When the ligand transfer F* + SOCl2 → Cl* + SOFCl, which hands Cl to a top Hf atom (originally bonded to 5 F and 1 O) on amorphous HfO2 with 6.7×10¹⁴ F atoms/cm² (1.19 nm² cell) is calculated with HSE06-D3(BJ)//r²SCAN+rVV10 (remark: r2SCAN+rVV10 missed its lab check on barriers; a higher saddle may lie on the way; a lower path may exist; one patch of a glass that a learned potential made; the barrier may be largely the molecule's release from another site; the surface is metastable, as it has a lower form), the activation energy from the adsorbed state is 1.59 eV, the transition-state energy vs. reactants at infinite separation is 0.51 eV, the E_TS − E_products(ads) is 0.57 eV and the highest overall barrier between any state and a later state, with the desorption step counted is 1.59 eV.
When a surface Ru atom (bonded to 6 Al and 4 Ru, and to 2 Cl of the adsorbate; 0.2 Å above the adsorbate-free surface's top heavy atom) beside reacted SOCl2 (split into OS (on Al and Ru) and 2 × Cl (on Al and Ru)) on bare (110) face of RuAl (coverage 1.00 per nm²) is calculated with r²SCAN ΔSCF on r²SCAN+rVV10 geometries (remark: its lab check passed, but had no case like this; its calibration, in a metal, may not carry over; other products may be lower), the E_B(Ru 3d5/2) (E_F = 0, calibrated to one experimental line) is 278.83 eV.
When SiH2F2 adsorbed on Ir(211) is calculated with detailed balance with unit sticking on r²SCAN+rVV10//rev-vdW-DF2 (remark: the same calculation in rev-vdW-DF2 missed its lab check on binding energies; some starts fell apart, so it may be short-lived), the log10 of the desorption rate constant in s⁻¹ at 200 °C is 10.8, the log10 of the desorption rate constant in s⁻¹ at 300 °C is 11.4 and the log10 of the desorption rate constant in s⁻¹ at 400 °C is 11.8.
When a Zn atom (bonded to 4 O; 3.17 Å from the defect) at an O vacancy (charge +2; the missing O was bonded to 2 In and 2 Zn; nearest metals In at 1.6 Å, Zn at 2.8 Å, In at 2.8 Å, Zn at 3.2 Å and Zn at 3.2 Å) in a-In-Zn-O (cation ratio In:Zn = 1:3) is calculated with LAK on r²SCAN geometries (remark: such values missed their lab check; a learned potential made the glass; includes a lasting rearrangement of the glass), the ⁶⁷Zn quadrupole coupling constant (C_Q) is 28.8 MHz.
We ran TASK on hydrogen interstitial near the heterointerface of an amorphous ZrO2 film on amorphous SiO2 (4.6 Å into the amorphous ZrO2 from interface 1, bonded to 1 O at charge +1, bonded to 3 Zr at charge -1) (remark: one site in one model; a metastable level in HSE06; the H stays a proton, with its electrons on the stack's own atoms; its depth differs with its charge; the same calculation in HSE06 missed its lab check) and found that its 0/-1 trap level above the valence band edge of amorphous ZrO2 is 1.98 eV.
We ran HSE06 on r²SCAN+rVV10 geometries on ytterbium substituting for aluminum at the 180-degree domain wall on (10-10) in wurtzite AlN (the zigzag inversion boundary IDB*, charge 0, one defect per 93 Å² of wall) (remark: not checked against measurements) and found that its defect–wall interaction energy, with attraction counted as positive is 0.050 eV and its abs(ΔE) between the two domains is 0.000 eV.
We ran r²SCAN + Boltzmann transport with electron-phonon scattering on L12 Pd3Sn in Pm-3m (remark: this method missed its lab check) and found that its resistivity due to electron-phonon scattering at 295 K is 24.1 μΩ-cm and its phonon-limited electron mean free path at 295 K, calculated as ρλ divided by the phonon-limited resistivity is 18.8 nm.
We ran optB88-vdW//rev-vdW-DF2 on the conversion of adsorbed CHCHCCH and adsorbed oxygen into adsorbed CHCCHC and adsorbed OH on Ru(10-15) (remark: not checked against measurements) and found that its reaction energy E_rxn, non-interacting separate adsorbates is 0.20 eV.
When an extra Si atom in amorphous Ti42Si8N50 (relaxed from the largest voids, mean over sites) is calculated with DFT (r2SCAN) (remark: a learned potential made the glass), the net atomic charge of Si at its resting site from Bader analysis is 0.69 e, the Bader volume of Si at its equilibrium site is 15.1 Å³, the magnetic moment of Si at rest is 0.0 μ_B and the first-neighbour distance of the Si atom at its local energy minimum is 1.93 Å.
When the reaction [CHO2]* + Mo(CO)6 → [CHO2]Mo(CO)5* + CO at a full inhibitor layer of HCOOH (bound by HCOOH + OH* → CHO2* + H2O; 4.5 per nm²), less one molecule per cell, on a-Al2O3 (7.2 OH/nm²) (1.11 nm² cell, gas at 10 Pa) is calculated with transition-state theory on r²SCAN+rVV10 (remark: not checked against measurements; an unconfirmed saddle; one patch of a glass that a learned potential made; the slab has a lower form; with estimated vibrations), the Arrhenius activation energy for reaction from the adsorbed state (250 °C) is 1.31 eV, the log10 A (s⁻¹), reaction from the adsorbed state, 250 °C is 12.3, the log10 k_fwd (k_fwd in s⁻¹, adsorbed reactant) at 250 °C is -0.3, the log10 k_r (reverse reaction, k_r in s⁻¹) at 250 °C is 7.6 and the lg of the reactive collision probability at the surface at 250 °C is -11.2.
When an In atom (bonded to 5 O at 2.10 to 2.23 Å) in amorphous In-Ga-Zn oxide (In:Ga:Zn = 2:2:1) (defect-free, quenched sample 5) is calculated with DFT (r2SCAN) (remark: such values missed their lab check, which had only other elements; a learned potential made the glass; the sign means little, as η is near 1), the ¹¹⁵In NMR quadrupolar coupling parameter C_Q is -189 MHz and the electric field gradient asymmetry parameter is 0.91.
We ran ωB97M-V//ωB97X-D3(BJ) on the gas-phase ion-pair formation e⁻ + SnMe3(vinyl) → SnMe3⁺ + C2H3⁻ + e⁻ (remark: not checked against measurements) and found that its thermodynamic threshold (T = 0 K) is 8.92 eV.